First-principles data

With PBEsol, we obtain for BeZn<sub>4</sub>S<sub>5</sub> (R3m, rhombohedral) an electron effective mass of 0.20 m_e.

Calculations on TiMn2O6 (P-31m) with PBEsol (remark: not the ground state; doubtful) yield an electron effective mass of 2.65 m_e.